Q: What does PBE give for CeNaS₂ (R3̄m)?
A: The formation energy is -1.8 eV per atom.

Q: What does r2SCAN give for KCu2P (R-3m)?
A: The formation energy is -0.2 eV per atom.

Task: estimate the PBE result for Sc2HfCuP3 (P-6m2).
Answer: formation energy -1.2 eV per atom

Task: estimate the r2SCAN+rVV10 result for BiLa₃Se₃ (P4/nmm).
Answer: formation energy -2.0 eV per atom

Q: What does r2SCAN+rVV10 give for MnI2·2H2O (Cm)?
A: The formation energy is -0.9 eV per atom.
In the lab, MnI2(H2O)2 (phase not stated) shows a formation enthalpy of -201.4 kcal/mol (298 K).

Task: estimate the r2SCAN+D4 result for tellurium chloride pentafluoride (P1̄).
Answer: formation energy -1.9 eV per atom

Task: estimate the PBE result for AlLi₅S₄ (I4̄2m).
Answer: formation energy -1.3 eV per atom

Task: estimate the r2SCAN result for Co₂Fe₃O₆ (C2/m).
Answer: formation energy -1.3 eV per atom

Task: estimate the r2SCAN+rVV10 result for AgSrBiTe3 (Cmcm).
Answer: formation energy -0.8 eV per atom

Task: estimate the HSE06 result for lithium calcium aluminum fluoride (LiCAF).
Answer: formation energy -3.7 eV per atom

Q: What does r2SCAN give for C₂GaNaO₆ (R3̄)?
A: The formation energy is -1.8 eV per atom.

Task: estimate the PBE result for MnRhSb (P4/nmm).
Answer: formation energy -0.2 eV per atom

Task: estimate the r2SCAN+rVV10 result for GeI (P3̄m1).
Answer: formation energy -0.2 eV per atom

Task: estimate the r2SCAN result for Ti2NbMo (Fm-3m).
Answer: formation energy 0.1 eV per atom

Task: estimate the HSEsol result for Rb2CuInBr6 (R3).
Answer: formation energy -1.2 eV per atom

Task: estimate the r2SCAN result for Hf2TcFe (Fm-3m).
Answer: formation energy -0.3 eV per atom

Task: estimate the r2SCAN result for AuGaLi₂ (F4̄3m).
Answer: formation energy -0.5 eV per atom

Task: estimate the PBE result for OsTa₃ (I4/mmm).
Answer: formation energy -0.3 eV per atom

Task: estimate the PBE result for Ba₂H₅Ir (P4/nmm).
Answer: formation energy -0.6 eV per atom

Q: What does r2SCAN give for Ac2MgSiO6 (P63mc)?
A: The formation energy is -3.4 eV per atom.

Task: estimate the HSE06 result for TlAu3Se2 (P-3m1).
Answer: formation energy -0.2 eV per atom

Task: estimate the rev-vdW-DF2 result for dibarium nitride (R3̄m).
Answer: formation energy -0.6 eV per atom

Task: estimate the r2SCAN+rVV10 result for BiCl₆Cs (R3̄).
Answer: formation energy -1.2 eV per atom

Q: What does r2SCAN give for lithium aluminium hydride (I4̄)?
A: The formation energy is -0.2 eV per atom.
In experiments on LiAlH4 (P21/c), the formation enthalpy is -116.3 kJ/mol, or -0.2009 eV/atom (298.15 K).